DFT results

1. clean ruthenium (0001) surface, (cyclopentadienyl)tris(dimethylamido)hafnium adsorbed on a full inhibitor layer of trichloro(propyl)silane (bound by Si(nPr)Cl3 → SiC3H7Cl* + 2 Cl*; 1.3 per nm²), surface cell area 1.57 nm²: r2SCAN+rVV10 shortest distance from the molecule's C to the surface's Ru 2.16 Å, h(Hf) of the precursor above the uppermost heavy atom of the unperturbed layer -1.3 Å, net Bader charge on the adsorbed molecule -0.02 e